Compound  Symmetry  System  Functional  Remark  Result
AlCo$_2$Fe  Fm$\bar{3}$m, #225  Ir$_{\mathrm{Co}}$ center, 1 out of 16  DFT-LDA  -  density of electronic states g(E) within roughly 0.4 eV on either side of the Fermi level 0.710 states/eV per atom; near-E$_F$ spin polarization -38.07 %; total magnetic moment per cell 38.91 μ_B; largest local magnetic moment (spin contribution) 2.653 μ_B
ScTe  P63/mmc  Br substituting for Te (site 2 of 2), 1 in 16  MS0  -  density of electronic states g(E) within roughly 0.4 eV on either side of the Fermi level 0.642 states/eV per atom
Li2NiCuO4  P2/m  -  r2SCAN meta-GGA  -  density of electronic states g(E) within roughly 0.4 eV on either side of the Fermi level 0.161 states/eV per atom
Ag$_5$O$_6$Pb$_2$  P$\bar{3}$1m, #162  -  optB88-vdW  -  density of electronic states g(E) within roughly 0.4 eV on either side of the Fermi level 0.110 states/eV per atom
Ca$_3$In$_{12}$Y  P4/mmm, #123  -  BEEF-vdW  doubtful  density of electronic states g(E) within roughly 0.4 eV on either side of the Fermi level 0.490 states/eV per atom
α′-Ag$_3$In  Pm$\bar{3}$m, #221  Bi$_{\mathrm{Ag}}$ center, 1 out of 24  vdW-DF2  doubtful  density of electronic states g(E) within roughly 0.4 eV on either side of the Fermi level 0.362 states/eV per atom
NaInGe  F-43m  -  r2SCAN meta-GGA  -  density of electronic states g(E) within roughly 0.4 eV on either side of the Fermi level 0.064 states/eV per atom
Sc5SeS4  R-3m  Br substituting for Se, 1 in 4  r2SCAN meta-GGA  -  density of electronic states g(E) within roughly 0.4 eV on either side of the Fermi level 0.528 states/eV per atom